Simulation summary

monoclinic HfO2 (P21/c), interstitial Li by r²SCAN → Bader charge on Li for defect charge state q = +1 0.87 e